Computed values

Formula & Space group & Case & Method & Result \\
\hline
K₄PtNiH₄ & P4/mmm & -3% uniaxial strain along [110], other dimensions held & DFT (PBEsol) & mean nearest-neighbour distance 2.062 Å; minimum distance from Ni to its nearest neighbors 1.564 Å; maximum first-shell Ni–neighbour separation r_max 1.564 Å \\
ScAlO₃ & R32 & at 8 GPa & revPBE & electron effective mass 1.91 m_0 \\
Sr2ZrRuO6 & P4/mmm & -1.5% uniaxial strain along [001] & DFT (PBEsol) & average lateral strain 0.377 % \\
tetragonal BiOCl & P4/nmm & - & DFT-LDA & G_VRH 35.14 GPa; Hill Young's modulus EH 91.07 GPa; elastic constant C11 146.5 GPa; elastic constant C12 78.15 GPa; elastic constant C13 47.69 GPa \\